First-principles data

Cs2RbInI4 (space group P2/m), Mg_In, 1 in 4
functional: SevenNet-l3i5 (machine-learned potential)
energy of substitution: -0.7 eV

TiSi (space group Cmmm), Nb_Ti, 1 in 16
functional: DFT-PBEsol
energy of substitution: 0.4 eV

Pd25Ge9 (space group P-3), Al_Ge (8-fold site), 1 in 9
functional: PET-OMat-S (machine-learned potential)
energy of substitution: -0.7 eV

Pd9NiIn2 (space group P4/mmm), Cu substituting for Pd (site 3 of 4), 1 in 18
functional: TM
remark: doubtful: it includes the strain energy of another functional's geometry
energy of substitution: 0.3 eV

ZrTiTa2Si8 (space group C2), V substituting for Ta, 1 in 6
functional: PET-OMat-S (machine-learned potential)
energy of substitution: 0.1 eV

TlHSnF6 (space group P1), Sb_Sn, 1 in 4
functional: TM
remark: doubtful: it includes the strain energy of another functional's geometry
energy of substitution: 1.5 eV

PbSnS2 (space group P-1), Ga substituting for Sn, 1 in 8
functional: DFT-PBEsol
remark: doubtful
energy of substitution: 0.4 eV

Cd3ZnS2Te2 (space group Pmm2), P substituting for Te (next to 2 Cd and 2 Zn), 1 in 8
functional: r2SCAN+D4+SOC
remark: doubtful: it includes the strain energy of another functional's geometry
energy of substitution: 1.3 eV

Zr2Sn (space group P6_3/mmc), Hf_Zr (11-fold site), 1 in 24
functional: BEEF-vdW
energy of substitution: 0.3 eV

BaCaHf2O6 (space group Imm2), Cl_O (site 2 of 3), 1 in 18
functional: DFT-PBEsol
energy of substitution: 4.7 eV

GaAl2AsSb2 (space group P3m1), Zn substituting for Al (site 1 of 4), 1 in 16
functional: DFT (LDA)
remark: doubtful: it includes the strain energy of another functional's geometry
energy of substitution: 0.8 eV

As2Se3, S_Se (3-fold site) in a sheet, 1 in 27
functional: MACE-MPA-0 (machine-learned potential)
energy of substitution: 0.1 eV

Zn3Ga2Ge3N8 (space group Cmm2), In_Ge (site 2 of 2), 1 in 6
functional: DFT (LDA)
remark: doubtful: it includes the strain energy of another functional's geometry
energy of substitution: 1.2 eV

delafossite CuInO2 (space group R-3m), S substituting for O, 1 in 14
functional: MACE-MPA-0 (machine-learned potential)
energy of substitution: 2.4 eV

Al5P2As2Sb (space group Cm), Ge_P (site 1 of 2), 1 in 10
functional: hybrid DFT (HSE06)
remark: doubtful: it includes the strain energy of another functional's geometry
energy of substitution: 2.3 eV

CdGa4P4S (space group Cm), Ti_Ga (site 2 of 4), 1 in 12
functional: DFT (r2SCAN)
energy of substitution: 0.4 eV